LAK on r2SCAN geometries gives an O atom (bonded to 3 Ga; to 2 Ga and 1 Zn without the defect; 3.12 Å from the defect) at an O vacancy (charge 0; the missing O was bonded to 3 Ga; nearest metals Ga at 1.6 Å, Ga at 1.6 Å, Ga at 2.3 Å, Ga at 3.3 Å and Ga at 3.7 Å) in amorphous Ga-Zn oxide (Ga:Zn = 5:1) (remark: such values missed their lab check; a learned potential made the glass; the sign means little, as η is near 1) a ¹⁷O quadrupole coupling C_Q (eQV_zz/h) of 4.07 MHz.